DFT-r2SCAN run on a Si vacancy with added 4 H near the interface of amorphous SiO2 on amorphous InGaZnO4, 1.8 Å into the amorphous SiO2 from interface 1 (remark: one site in one model; shallow levels aren't counted) finished: thermodynamically stable charge state with EF at the valence band maximum of amorphous InGaZnO₄ = 1 e, stable charge state at the CBM of amorphous InGaZnO₄ = 0.00 e
DD-PBE0 on HSE06 geometries run on diamond (carbon), Be at a substitutional site next to Be at a substitutional site (Be_{C}–Be_{C}), charge 0, spin 1, about C3v symmetry, nucleus: C with 4 C at 1.54 to 1.55 Å, 2.46 Å from the atom with the most spin, mean of 3 alike finished: carbon-13 contact hyperfine coupling = 5.42 MHz, anisotropic ¹³C HFC A_aniso (A∥ = A_iso + 2A_aniso) = 1.70 MHz, net unpaired spin inside the atomic Voronoi polyhedron = 0.023 electrons
DFT-HSE06 run on wurtzite AlN (P63mc), B on Al's site next to S on N's site, in its lowest form at each charge (remark: not checked against measurements) finished: relaxation volume of the defect with charge -1, electron chemical potential at the VBM = 6.7 Å3, trace of the relaxation volume tensor for q = -1, EF at the CBM = -0.3 Å3, sensitivity of the defect formation energy to biaxial tensile strain in the (001) plane, charge state -1, electron chemical potential at the VBM = -219 meV/%, strain derivative of the defect formation energy for uniaxial stress along [100] (tensile strain positive), charge state -1, EF at the VBM, minimum over defect orientations = -118 meV/%, max. dE_f/dε over orientations (uniaxial stress ∥ [100], tensile ε > 0, q = -1, EF = E_VBM) = 4 meV/%
r²SCAN on HSE06 geometries run on zinc-blende Si₀.₅Ge₀.₅ (F4̄3m), Sb dopant on a Si site next to a P dopant on a Ge site (Sb_{Si}–P_{Ge}), an ordered alloy, charge +1, spin 1/2, about C3v symmetry, nucleus: P with 3 Si at 2.29 Å and 1 Sb at 2.76 Å, part of the defect and with the most spin (remark: the isotropic part lacks core polarization) finished: ³¹P isotropic hyperfine interaction a_iso = 536 MHz, axial hyperfine parameter b of phosphorus-31 (with A∥ = a + 2b) = 79.2 MHz
DFT-r2SCAN run on titanium (Ti) (P6₃/mmc), Cl interstitial defect (Clᵢ), most stable site, Cl next to 6 Ti (remark: rough, from a coarse k-mesh) finished: defect relaxation volume = 19.1 Å3
HSE06 ΔSCF on r²SCAN geometries run on 2H-MoS2 (P63/mmc), Se on S's site next to interstitial H, 2H polytype, at the measured lattice, charge -1, atom: S with 1 H at 1.44 Å and 3 Mo at 2.43 to 2.73 Å, 1.4 Å from the defect (remark: such values missed their lab check, which had only other elements) finished: S 2p binding energy shift with respect to the pristine bulk = 0.05 eV
r²SCAN ΔSCF on r²SCAN+rVV10 geometries run on TiO₂(101) (anatase, clean surface), F atom (bonded to Mo; F-Mo 1.83 Å; one of 2 alike) of intact adsorbed MoF6, coverage 0.86 per nm² (remark: its lab check passed, but had no case like this; at best metastable, as a reacted form is lower) finished: F 1s binding energy (referenced to the vacuum level of the adsorbate-free surface, calibrated to one measured line) = 690.72 eV
DFT (LDA) run on bilayer of ZrSSe (S-Zr-Se from the bottom) in AbC AbC stacking, sites lettered from the bottom, anions in capitals (remark: not checked against measurements) finished: valence band edge referenced to the upper vacuum level = -5.925 eV, EC − E_vac,top = -5.543 eV
DFT-PBEsol run on titanium disilicide (TiSi₂) (Fddd), random substitution of titanium by magnesium, 6.2 per 100 lattice sites, or 19% of the Ti sites finished: density ρ = 3.90 g/cm3, volumetric strain with respect to the ideal crystal with an equal number of sites (error bar of at least 0.5 percentage points) = 2.7 %
PBEsol (partly with r²SCAN force constants) + T-matrix run on cubic aluminum antimonide, H dopant on a Sb site (H_{Sb}), neutral, H relaxed off the site, like an interstitial beside a vacancy (remark: not checked against measurements; rough, as an atom is too loosely held to be harmonic) finished: lowest resonant phonon-scattering frequency, sharp or broad, from the scattering phase shifts = 0.85 THz
ωB97X-D3(BJ) run on the transition state of the gas-phase silylation RuOF4 + SiH2Cl2 → RuO(SiHCl2)F3 + HF, singlet path finished: forming H–F bond length = 1.37 Å, Mayer's bond order for the nascent hydrogen-fluorine bond = 0.22
DFT-HSE06 run on an O vacancy near the interface of amorphous Al2O3 on β-Ga2O3(-201), 3.4 Å into the amorphous Al2O3 from interface 1, at a site bonded to 3 Al (remark: one site in one model) finished: spin-only total magnetic moment of the supercell, charge state 0 = 0.00 μB, d(Al–Al), shortest across the vacancy in the 0 charge state = 2.56 Å
rev-vdW-DF2 run on the reaction Hf(CH3)(Cp)* → Hf(CH3)* + (Cp)* on Si-terminated HfSi(210) (axes b < c < a) (remark: the saddle has no imaginary mode on a rigid slab; the barrier may be too low, as DFT didn't follow the whole path; a much lower path may exist; DFT didn't follow the whole path) finished: d(Hf–C) at the transition state for the bond being cleaved = 3.49 Å, net Bader charge of the adsorbate at the transition state = -0.19 e, ΔZPE‡ (forward) = -0.01 eV
ωB97M(2) with measured sublimation enthalpies and rev-vdW-DF2's formation energy of the solid run on MoSi₂(s) formation via MoI₄(g) + 4 SiH₄(g) → MoSi₂(s) + 2 SiI₂(g) + 8 H₂(g) (remark: the same calculation in ωB97M-V missed its lab check) finished: enthalpy of reaction at 298 K = -1.11 eV
DFT (LDA) run on polar orthorhombic HfO₂ (space group 29) with cation-site La at 6.25% and compensating O vacancies on 1.56% of the O sublattice, clamped to the polar phase's (001) plane at -1% biaxial strain, in its own lowest orientation, one quasi-random Hf30La2O63 cell (remark: not checked against measurements) finished: shortest axis of the pseudocubic unit cell = 4.953 Å, pseudocubic lattice parameter bpc, with apc ≤ bpc ≤ cpc = 5.079 Å, long-axis lattice parameter of the pseudocubic cell = 5.159 Å
HISS run on interstitial oxygen near the interface between amorphous Al₂O₃ and the underlying amorphous SiO₂, 0.5 Å into the amorphous Al2O3 from interface 2, bonded to 1 O + 1 Si at charge +1, bonded to 1 Al + 1 Si at charge -2 (remark: one site in one model; not converged with the cell's size; the same calculation in HSE06 missed its lab check) finished: +1/0 CTL referenced to the VBM of amorphous Al₂O₃ = 1.73 eV
r²SCAN ΔSCF on r²SCAN+rVV10 geometries run on pristine TiN(100), surface Ti atom (bonded to 5 N, and to O and Al of the adsorbate; 0.1 Å below the adsorbate-free surface's top heavy atom) beside the adsorbed product of the step AlMe2(OiPr) → AlMe(OiPr)* + Me*, coverage 0.86 per nm² (remark: its lab check passed, but had no case like this; the program warned about the relaxation's electronic state; the product may have lower forms) finished: Ti 2p3/2 relative binding energy (substrate line set to zero) = -0.23 eV, initial-state term of ΔEB(Ti 2p3/2) relative to the substrate line = -0.28 eV, core-hole screening contribution to the Ti 2p3/2 BE shift relative to the substrate signal = 0.05 eV
transition-state theory on RPBE//r²SCAN+rVV10 run on otherwise H-covered Ge(001)-2×1, reaction GeH2* → Ge* + H2(g) (elimination from an adsorbed fragment; the group's H leaves with one of its own H atoms) bridging neighbouring atoms of two dimers in one row (Ge and Ge), 2.56 nm² cell (remark: not checked against measurements) finished: log10 of the rate constant in s⁻¹ at 300 °C = 1.5, log10 of the rate constant in s⁻¹ at 400 °C = 3.3, log10 of the rate constant in s⁻¹ at 500 °C = 4.7
optB88-vdW//rev-vdW-DF2 run on CCH₂CH₂CHCHCH₂CHCH ring adsorbed on Rh(100) (remark: the same calculation in rev-vdW-DF2 missed its lab check) finished: ΔE_form (ref. CH₄(g) and H₂(g)) = 6.06 eV
harmonic transition-state theory on rev-vdW-DF2 run on reaction MeCpH* → (MeCp)* + H* on Hf/N-terminated HfN(100), MeCpH: 1-methylcyclopentadiene (remark: this method missed its lab check on barriers) finished: log10 of the forward rate constant in s⁻¹ at 200 °C = 7.8, log10 of the forward rate constant in s⁻¹ at 300 °C = 8.9, log10 of the forward rate constant in s⁻¹ at 400 °C = 9.6, log10 kb (s⁻¹ per site, unit coverages) at 300 °C = 1.2, log10 of the reaction probability per incident gas molecule at 300 °C = 0.0
DFT-HSE06 run on A-lanthanum oxide, Fe dopant on a La site (Fe_{La}), charge +2, spin 7/2, about Cs symmetry finished: net spin magnetization summed over all Fe sites = 4.19 electrons, net spin magnetization summed over all La sites = 0.01 electrons, net spin magnetization summed over all O sites = 2.79 electrons
harmonic transition-state theory on RPBE//rev-vdW-DF2 run on cyclo[CH₂CH₂CH₂CH₂CH₂]* ⟶ cyclo[CH₂CH₂CH₂CH₂CH]* + H* on Mo₅Si₃(110) with Si termination (remark: the reactant is unbound in this method, so this means little) finished: log10 of the forward rate constant in s⁻¹ at 200 °C = -2.7, log10 of the forward rate constant in s⁻¹ at 300 °C = -0.2, log10 of the forward rate constant in s⁻¹ at 400 °C = 1.5
ωB97M-V//r²SCAN+rVV10 run on (100)-oriented AgCl surface, reaction Ag* + Cl* + pyridine(g) → Ag vacancy + AgCl(py)(g) (py = pyridine) at a top Ag atom (originally bonded to 4 Cl), 1.81 nm² cell (remark: not checked against measurements; the whole slab distorted, so it may not be the real surface) finished: total reaction energy per atom removed = 1.81 eV
DFT-r2SCAN run on amorphous phase of In-Ga-Zn-O with 4:1:1 cation stoichiometry, Ga atom (bonded to 4 O; 2.46 Å from the defect) at interstitial H (charge -1; as a hydroxyl; nearest metals In at 2.4 Å, Ga at 2.5 Å, In at 2.5 Å, In at 2.6 Å and Zn at 2.7 Å) (remark: such values missed their lab check; a learned potential made the glass; it may ionize in a larger cell; metals trap two of the electrons, and in HSE06 such forms are almost never as stable as charge +1; includes a lasting rearrangement of the glass; the sign means little, as η is near 1) finished: ⁷¹Ga C_Q = -4.5 MHz, quadrupolar asymmetry = 0.97